crystal, space group, case, method, remark, result, lab value
NiAs-type MgSe, P63/mmc, -, HSE06, -, lattice parameter a 3.843 angstrom; lattice parameter c 6.407 angstrom; calculated density 4.186 g cm⁻³; average distance from each atom to its closest neighbor 2.736 angstrom; shortest interatomic contact 2.736 angstrom, MgSe (cubic): density = 4.2 g/cm³
FePd4, I4/m, -, r²SCAN, -, DOS within ~0.4 eV of E_F 0.844 states/eV per atom; spin polarisation near the Fermi level -50.24 %; VRH shear modulus G 54.13 GPa; Young's modulus (Voigt–Reuss–Hill average) 147.9 GPa; elastic stiffness constant C11 240.9 GPa; elastic stiffness constant C12 143.7 GPa, -
C15 CaPd2, Fd-3m, "Na at the Ca position (NaCa), dopant: Na, 12.5%", SCAN, -, DOS within ~0.4 eV of E_F 0.453 states/eV per atom, -
YbOBr, P4/nmm, "I at the Br position (IBr), 1 out of 8", HSE06+D3(BJ), doubtful; 4f levels left out, computed largest E_g near the Fermi energy 5.168 eV, -
Ag2SiS3, Cmc2_1, "(100) slab, slab thickness = 11.4 Å", LDA, -, computed VBM–CBM gap 1.62 eV, -
Mg2Sc2Cu, I4/mmm, "neutral Mg interstitial (Mg_i), 25-atom simulation cell", PBEsol, "doubtful: the average over energy may be far from the value at the Fermi level itself, and can even change the other way", DOS within ~0.4 eV of E_F 0.863 states/eV per atom, -
Zr4ZnGa, P4/mcc, "(101) slab, slab thickness = 8.2 Å", MS-PBEl, -, vacuum work function 3.43 eV, -
TiNbMo6, P4/mmm, "Mn at the Mo position (MnMo) (site 2 of 3), 1 out of 24", GAM, -, DOS within ~0.4 eV of E_F 0.684 states/eV per atom, -
La2H2Cl3I, P3m1, "Br at the Cl position (BrCl) (site 2 of 3), 1 out of 12", LDA, doubtful: it includes the strain energy of another functional's geometry, substitution energy 0.23 eV, -
ordered Ba0.5Sr0.5AuAs, I-4m2, -, PBEsol, doubtful: it relaxed to a cell whose proportions differ from the given one's by over 8%, DOS within ~0.4 eV of E_F 0.258 states/eV per atom, -
Ni6Cu3Sn2Sb, P-3m1, "(10-10) slab, slab thickness = 3.6 Å", HSE06, doubtful: it includes the strain energy of another functional's geometry, γ_surf 1.56 J m⁻², -
PtSbSe, P3m1, "(11-20) slab, slab thickness = 3.9 Å", PBEsol, -, γ_surf 0.62 J m⁻², -